HSE06 ΔSCF on r2SCAN+rVV10 geometries run on amorphous InGaZnO4 with 6.9 OH per nm², Ga atom (in C2H7GaNO; bonded to O and N, and to 2 O of the surface) of the adsorbed product of the step O-Ga(NMe2)2* + H2O → O-Ga(NMe2)(OH)* + HNMe2 (earlier: Ga(NMe2)3 monomer binds at O-H and loses NMe2 as HNMe2), coverage 0.86 per nm² (remark: not checked against measurements; one small patch, and a learned potential made the glass; the surface is metastable, as it has a lower form; the product may have lower forms) finished: core-level Ga 2p3/2 binding-energy shift (relative to Ga bonded to 3 N in gaseous Ga(NMe2)3) = -0.14 eV
B3LYP-D4/C-PCM with no outer waters run on [Mo(H3SiO4)(OH)3(H2O)] (solvent: water), trigonal bipyramidal, triplet, ligand bound by 1 O, protonated at O ×3; ligand, in any protonation state: silicate finished: Mo–O(ligand) bond length = 2.015 Å, shortest Mo–O(hydroxide) distance = 1.909 Å, longest Mo–O(hydroxo) distance = 1.920 Å, r(Mo–O_water) = 2.214 Å
HSE06 run on H interstitial near the amorphous ZrO2/amorphous Al2O3 interface, depth of 1.9 Å in amorphous ZrO2 from interface 2, 1 O neighbor(s) in charge state +1, 2 Zr neighbor(s) in charge state -1 (remark: one site in one model; a metastable level; the glass itself may hold the carrier; the H stays a proton, with its electrons on the stack's own atoms; this method missed its lab check; includes rebonding) finished: vertical trap level ET − EV(a-ZrO2) for charge +1 → 0 = 5.21 eV, ionic relaxation energy in charge state 0 after a vertical transition from charge state +1 = 0.84 eV, vertical trap level ET − EV(a-ZrO2) for charge 0 → +1 = 3.42 eV, ionic relaxation energy in charge state +1 after a vertical transition from charge state 0 = 0.95 eV, 1D configuration coordinate offset ΔQ, charge states +1/0 = 5.8 amu^½ Å
r2SCAN run on CdTe (F-43m) with Cu replacing 6.25% of the Cd atoms (9.0×10²⁰ cm⁻³), neutral dopants in a periodic supercell, lattice constants fixed at the undoped r2SCAN+rVV10 values, without SOC (remark: not checked against measurements) finished: Fermi level penetration into the valence band (rigid bands of the pure host, same hole density) = 0.198 eV, DOS at the Fermi level in the rigid-band approximation (undoped host, same hole density) = 7.1e+21 per eV per cm³
r2SCAN with half a core hole run on amorphous Ga-Zn oxide (Ga:Zn = 1:5), O atom (neighbours Ga at 1.88 Å (which has 4 O), Zn at 1.99 Å (4 O), Zn at 2.00 Å (4 O), Zn at 2.08 Å (5 O)), defect-free, quenched sample 5, 1 eV broadening, energy scale calibrated to ZnO's measured peak (remark: such values missed their lab check; a learned potential made the glass) finished: oxygen K-edge XAS onset (0.25 Mb cross-section threshold) = 532.69 eV, O K-edge XAS centroid (528–548 eV) = 539.10 eV, location of the 1st of 3 maxima in the O K-edge absorption cross-section = 535.5 eV, energy of the 2nd of 3 maxima in the oxygen K-edge X-ray absorption spectrum = 537.7 eV, energy position of peak 3 of 3 in the O K-edge absorption spectrum = 543.6 eV
r2SCAN+rVV10//rev-vdW-DF2 run on loss of one N(CH3)2 ligand from adsorbed Al(N(CH3)2)3 to give adsorbed Al(N(CH3)2)2 and adsorbed N(CH3)2 on Al/Ni-terminated NiAl(110) carrying 3.0 CH2CHCH2 per nm², cell cross-section 1.64 nm^2 (remark: the same calculation in rev-vdW-DF2 missed its lab check on clean surfaces' barriers; the layer rearranges into a higher form than its reference, and a lower one may exist) finished: activation energy (Ea) relative to the adsorbed reactant state = 0.92 eV, transition-state level on the energy profile, with the gas-phase reactant as zero = -0.70 eV, difference in gas-referenced transition-state energy between the covered and clean surfaces (covered − clean) = 1.31 eV
PBE0-D3(BJ)/SMD//B3LYP-D4 run on Ti–O bond cleavage in Ti(OH)3-OTi(OH)3 (TiO2 cluster model) by two HF molecules in aqueous solution, 3 additional explicit water molecules, 1 M preassociated etchant, incoming ligand binds to the metal first (remark: this method missed its lab check; includes the metal's uptake of water; the metal may hold too few waters; forms with a further bridge, which can be much lower, were left out) finished: ΔG of the product complex vs. separated reactants (25 °C) = -18.6 kJ/mol
HISS run on interstitial H in amorphous In-Hf oxide (In:Hf = 5:1), 18 sampled sites that can trap electrons, Fermi level at the conduction band minimum (remark: a learned potential made the glass; not checked against measurements) finished: fraction of sites with thermodynamically stable charge state +1 = 94 %, fraction of sites with thermodynamically stable charge state -1 = 6 %
DD-PBE0 on HSE06 geometries run on ZrSiO4 (I41/amd), Al on Si's site next to interstitial H, charge +1, spin 1/2, about C1 symmetry, nucleus: O with 1 Si at 1.63 Å and 2 Zr at 2.12 to 2.33 Å, 2.85 Å from the atom with the most spin (remark: the sign means little, as η is near 1) finished: ¹⁷O quadrupolar coupling constant CQ = 2.84 MHz
rev-vdW-DF2 run on otherwise hydrogen-terminated Si(110) surface, band of the rock of SiH2 bonded to Cl and Ge (one mode per cell) at the reacting site after the step SiH2Cl2(g) → SiH2Cl* + Cl* (at two bonded surface atoms (bare Si and bare Ge)), supercell cross-section 1.3 nm² (remark: the product may have lower forms) finished: harmonic frequency = 453 cm^-1
transition-state theory on r2SCAN+rVV10 with PBEsol's prefactor run on lone Sb adatom at a step of Rh(100) whose edge runs along a close-packed row (remark: this method missed its lab check on barriers; the program warned about an electronic state; the slab's magnetism may be an artefact) finished: per-path rate constant for hopping along the foot of the step at 25 °C = 65 s⁻¹, per-path rate constant for hopping along the foot of the step at 100 °C = 9200 s⁻¹, per-path rate constant for hopping along the foot of the step at 250 °C = 2.6e+06 s⁻¹, per-path rate constant for hopping along the foot of the step at 400 °C = 5.8e+07 s⁻¹
r2SCAN ΔSCF on r2SCAN+rVV10 geometries run on AlN(0001), with three F for every four top Al atoms, C atom (in C2H6In; bonded to 3 H and In, and to Al of the surface) of reacted InMe3 (split into C2H6In (on Al and F) and CH3 (on Al)), coverage 1.00 per nm² (remark: not checked against measurements; the slab has an unscreened polarization field; other products may be lower) finished: C 1s XPS chemical shift vs. gas-phase In(CH3)3 (C bonded to 3 H and In) = 1.12 eV, ΔBE_initial(C 1s) vs. C bonded to 3 H and In in gas-phase InMe3 = 2.48 eV, final-state (screening) part of the C 1s shift relative to C bonded to 3 H and In in gaseous InMe3 = -1.36 eV